DFT results

crystal	case	functional	remark	result
hydroxyl-covered monoclinic HfO2(-111) with OH densities of 2.3 nm⁻² (terminal) and 2.3 nm⁻² (bridging)	F atom (bonded to N; one of 3 alike) of intact adsorbed NF3, coverage 0.76 per nm²	PBEsol ΔSCF on r2SCAN+rVV10 geometries	its lab check passed, but had no case like this; at best metastable, as a reacted form is lower; less sure, as electrons probably drifted into a level that the hole pulls down	F 1s core ionization energy (relative to the vacuum level of the surface with no adsorbate, calibrated using one experimental peak) 693.49 eV
bare Rh(111) slab	F atom (bonded to Ta, and to Rh of the surface; one of 2 alike) of intact adsorbed TaF5, coverage 1.01 per nm²	RPBE ΔSCF on r2SCAN+rVV10 geometries	its lab check passed, but had no case like this	binding energy Eb of the fluorine 1s level with respect to the Fermi energy after calibration to one experimental line 684.01 eV
Ru(0001), with a full layer of H in fcc hollows	F atom (bonded to Ru of the surface; F-surface Ru 2.01 Å) of reacted ClF3 (split into ClF2 (on Ru) and F (on Ru)), coverage 0.99 per nm²	r2SCAN ΔSCF on r2SCAN+rVV10 geometries	its lab check passed, but had no case like this; other products may be lower	binding energy Eb of the fluorine 1s level with respect to the Fermi energy after calibration to one experimental line 681.90 eV
0.5 ML O(3-fold hollow)/Mo(110)-(2×1)	F atom (bonded to C; one of 3 alike) of intact adsorbed hexafluorobutadiene, coverage 0.89 per nm²	PBEsol ΔSCF on r2SCAN+rVV10 geometries	its lab check passed, but had no case like this; a bond of the surface opens	binding energy Eb of the fluorine 1s level with respect to the Fermi energy after calibration to one experimental line 685.98 eV
β-Si3N4(0001) with 6.0 OH and 6.0 NH per nm²	F atom (bonded to N of the surface; accepting an H bond from O) of reacted F2 (split into HF (with H from the slab, with no bond to the surface) and F (on N)), coverage 0.67 per nm²	HSE06 ΔSCF on r2SCAN+rVV10 geometries	its lab check passed, but had no case like this; the surface is metastable, as it has a lower form; other products may be lower; less sure, as electrons probably drifted into a level that the hole pulls down	F 1s core ionization energy (relative to the vacuum level of the surface with no adsorbate, calibrated using one experimental peak) 691.94 eV
α-cristobalite SiO2(101) with 4.9 F per nm²	surface F atom (bonded to Si, and to Al of the adsorbate; 0.5 Å below the adsorbate-free surface's top heavy atom) beside intact adsorbed AlMe2Cl, coverage 0.61 per nm²	r2SCAN ΔSCF on r2SCAN+rVV10 geometries	its lab check passed, but had no case like this	F 1s core ionization energy (relative to the vacuum level of the surface with no adsorbate, calibrated using one experimental peak) 694.20 eV
amorphous Al2O3 bearing 7.2 OH groups per square nanometer	F atom (in F5Mo; bonded to Mo; accepting 2 H bonds from O) of reacted MoF6 (split into F5MoO (with O from the slab, with no bond to the surface) and F (on Al)), coverage 0.90 per nm²	PBEsol ΔSCF on r2SCAN+rVV10 geometries	its lab check passed, but had no case like this; one small patch, and a learned potential made the glass; the surface is metastable, as it has a lower form; includes a rearrangement of the slab; other products may be lower	F 1s core ionization energy (relative to the vacuum level of the surface with no adsorbate, calibrated using one experimental peak) 689.72 eV
nitrided SiO2/Si(001)	added F atom (bonded to 1 Si at 1.58 Å; 5.1 Å into the amorphous SiO2 from the interface) at a Si dangling bond (backed by three O) with added F (charge 0; 5.6 Å into the amorphous SiO2 from the interface) in a stack	r2SCAN ΔSCF on HSE06 geometries	atoms' shifts narrowly missed their lab check; one small model of the interface	binding energy of the fluorine 1s core level with respect to the top of the silicon valence band, calibrated on one measured line 686.67 eV
bare Ir(111) slab	F atom (bonded to Ti, and to Ir of the surface; one of 2 alike) of intact adsorbed TiF4, coverage 0.98 per nm²	PBEsol ΔSCF on r2SCAN+rVV10 geometries	its lab check passed, but had no case like this	binding energy Eb of the fluorine 1s level with respect to the Fermi energy after calibration to one experimental line 683.47 eV
silicon (100) surface in the 2×1 reconstruction with one fluorine atom bonded to each dimer atom	surface F atom (bonded to Al of the adsorbate; 0.7 Å below the adsorbate-free surface's top heavy atom) beside reacted AlCl3 (split into AlCl2F (with F from the slab, on F) and Cl (on Si)), coverage 0.85 per nm²	r2SCAN ΔSCF on r2SCAN+rVV10 geometries	its lab check passed, but had no case like this; other products may be lower	F 1s core ionization energy (relative to the vacuum level of the surface with no adsorbate, calibrated using one experimental peak) 691.11 eV
clean NiSi(010) (Pnma setting, b the shortest axis)	F atom (in F3Si; bonded to Si; one of 3 alike) of reacted SiF4 (split into F3Si (on Si) and F (on Si)), coverage 0.89 per nm²	RPBE ΔSCF on r2SCAN+rVV10 geometries	its lab check passed, but had no case like this; the thin slab distorts; the surface is metastable, as it has a lower form; other products may be lower	binding energy Eb of the fluorine 1s level with respect to the Fermi energy after calibration to one experimental line 685.97 eV
hydroxylated monoclinic ZrO2(-111), with 4.5 bridging OH per nm²	F atom (bonded to Zr of the surface; F-surface Zr 2.20 Å) of reacted NF3 (split into NO (with O from the slab, with no bond to the surface) and 3 × F (on Zr)), coverage 0.75 per nm²	r2SCAN ΔSCF on r2SCAN+rVV10 geometries	its lab check passed, but had no case like this; other products may be lower; less sure, as electrons probably drifted into a level that the hole pulls down	F 1s core ionization energy (relative to the vacuum level of the surface with no adsorbate, calibrated using one experimental peak) 688.76 eV